Calculated properties

Task: estimate the r2SCAN+SOC result for InAl$_4$As$_2$Sb$_3$ in No. 8.
Answer: m$_h$* (harmonic average over directions) 0.188 m₀

Task: estimate the DFT-r2SCAN result for Fr3RbCuAg3 in Fmmm.
Answer: formation energy 0.27 eV atom⁻¹

Task: estimate the optB86b-vdW result for a Mg substitutional on Si in tetragonal diplatinum silicide (on 1 of 8 sublattice sites) (remark: doubtful: it includes the strain energy of another functional's geometry).
Answer: ΔE$_{sub}$ 0.48 eV

Task: estimate the DFT-HSE06 result for the (10$\bar{1}$0) surface of Sc$_6$ZnTe$_2$ in No. 189 (slab thickness = 20.0 Å).
Answer: calculated energy band gap 0.00 eV

Task: estimate the EAM (force field) result for CoPdNi$_2$ in No. 119.
Answer: V/N 12.1 Å^3/atom

Q: What does sX-LDA give for the (11-20) surface of La4AuAg2Ga in R-3m (7.9 Å film) (remark: doubtful: it includes the strain energy of another functional's geometry)?
A: The surface energy σ is 0.90 J/m².

Task: estimate the DFT-r2SCAN result for the (11$\bar{2}$0) surface of LaAgPb in No. 186 (slab thickness = 4.9 Å).
Answer: mean nearest-neighbour distance 2.981 angstrom, geometric slab thickness excluding atomic radii 2.755 angstrom and shortest interatomic distance 2.962 angstrom

Task: estimate the DFT (LDA) result for the (10$\bar{1}$0) surface of Ti$_2$CoGa$_3$ in No. 194 (slab thickness = 8.7 Å) (remark: doubtful: it includes the strain energy of another functional's geometry).
Answer: surface energy σ 1.82 J/m²

Q: What does PET-OMat-S (machine-learned potential) give for Hf2RuAu6 in C2/m (remark: without LO-TO splitting)?
A: The highest-frequency Γ mode without LO–TO splitting is 165 cm⁻¹.

Q: What does WC give for a Cs substitutional on K (site 1 of 2) in dipotassium diselenide (KSe) in No. 189 (on 1 of 18 sublattice sites) (remark: doubtful: it includes the strain energy of another functional's geometry)?
A: The ΔE$_{sub}$ is -0.07 eV.

Q: What does r2SCAN+rVV10 give for fcc metallic silver (remark: doubtful)?
A: The density of states within about 0.4 eV of the Fermi energy is 0.280 states/eV per atom.

Task: estimate the r2SCAN+SOC result for a Li substitutional on Ag in Sr$_7$Ag$_3$ in No. 186 (8.33% Li-doped).
Answer: density of states within about 0.4 eV of the Fermi energy 0.861 states/eV per atom